DFT results

HSE06 gives the (100) surface of Sr3AsN in Pnma (ending in 2 Sr over As, from the bulk band edges) (remark: The ionisation energy lies outside the usual range, so it may be wrong) an ionization energy of 1.9 eV.
r2SCAN gives the (010) surface of Gd3NbO7 in P-1 (ending in half a plane of O over 2 O, O, Gd2Nb2, O, 2 O, 2 O and 2 O, from the bulk band edges) an ionization energy of 6.5 eV.
HSE06 gives the (010) surface of orthorhombic CaCsI₃ in Pnma (CsI termination above I, from the bulk band edges) an ionization energy of 5.9 eV.
r2SCAN predicts that the (110) surface of Nb2VO6 in P42/mnm (ending in 3 O over Nb4V2O6, from the bulk band edges) has an ionization energy of 4.5 eV.
r2SCAN predicts that the (102) surface of MnSrAsF in P4/nmm (MnF termination above As, from the bulk band edges) has an ionization energy of 3.6 eV.
r2SCAN+rVV10 gives the (001) surface of USb₂O₆ in C2/m (O termination above Sb, from the bulk band edges) an ionization energy of 5.9 eV.
HSE06 predicts that the (21-30) surface of 2H-MnBaO₃ in P6₃/mmc (O termination above O, Ba and O, from the bulk band edges) has an ionization energy of 6.6 eV.
HSE06 gives the (100) surface of CaRbBr₃ in Pnma (2 Br termination above Rb, from the bulk band edges) an ionization energy of 8.1 eV.
HSE06 gives the (001) surface of PtAgTeO₆ in C2/c (Ag termination above 3 O, from the bulk band edges) an ionization energy of 6.2 eV.
r2SCAN gives the (001) surface of Na₂Te₂O₅ in C2/c (O termination above Te, Na, 2 O, O, Te, Na, 2 O, Na, Te, O, 2 O, Na, Te, O and TeO, from the bulk band edges) an ionization energy of 5.5 eV.
HSE06 predicts that the (10-10) surface of Zn2SeS in P3m1 (ending in ZnS over ZnSe, from the bulk band edges) has an ionization energy of 6.2 eV.
r2SCAN gives the (310) surface of CrLa₂O₆ in C2/c (O termination above 4 O, from the bulk band edges) an ionization energy of 6.8 eV.
r2SCAN gives the (011) surface of ZrHf₂N₄ in Cmcm (N termination above N, Hf, N, Zr and Hf, from the bulk band edges) an ionization energy of 5.5 eV.
r2SCAN+U predicts that the (100) surface of VAgP₂O₇ in P2₁/c (O termination above O and P, from the bulk band edges) has an ionization energy of 6.4 eV.
r2SCAN predicts that the (001) surface of Pr2Mn3Sb4S12 in P-1 (ending in Sb (out of SbS) over S, S, S, Sb, Pr, S, S, Mn, S, S, Pr, Sb, S, S, S, Mn, SbS and SbS, from the bulk band edges) (remark: 4f levels left out) has an ionization energy of 4.3 eV.
r2SCAN+rVV10 gives the (11-1) surface of NbS₄ in C2/c (3 S termination above S, from the bulk band edges) an ionization energy of 4.8 eV.